Computed values

At the r2SCAN+rVV10 level, Si-doped tetragonal ZrO₂ (P42/nmc) with 6.25% of the cation sites substituted (polar-phase (111) in-plane lattice, ε_∥ = 0%, this phase in its lowest-energy epitaxial orientation, single quasirandom Zr₃₀Si₂O₆₄ supercell) shows an effective coordination number of silicon of 4.0, an average bond length l_av of Si of 1.678 Å, an effective coordination number of zirconium of 6.3, an average bond length l_av of Zr of 2.136 Å, an effective coordination number of oxygen of 2.9 and an average bond length l_av of O of 2.077 Å. At the r2SCAN+rVV10 level, monoclinic (P21/c) Hf0.5Zr0.5O2 with Si on 6.25% of the cation sites (clamped to the polar phase's (001) plane at -3% biaxial strain, in its own lowest orientation, one quasi-random Hf15Zr15Si2O64 cell) (remark: the monoclinic phase is strongly distorted) shows an effective coordination number of silicon of 4.8, an average bond length l_av of Si of 1.731 Å, an effective coordination number of hafnium of 6.4, an average bond length l_av of Hf of 2.099 Å, an effective coordination number of zirconium of 6.3 and an average bond length l_av of Zr of 2.110 Å. At the r2SCAN+rVV10 level, Si-doped monoclinic HfO₂ (P21/c) with 6.25% of cation sites substituted (polar-phase (001) in-plane lattice, ε_∥ = +3%, this phase in its lowest-energy epitaxial orientation, single quasirandom Hf₃₀Si₂O₆₄ supercell) shows an effective coordination number of silicon of 4.4, an average bond length l_av of Si of 1.724 Å, an effective coordination number of hafnium of 6.4, an average bond length l_av of Hf of 2.121 Å, an effective coordination number of oxygen of 3.0 and an average bond length l_av of O of 2.077 Å.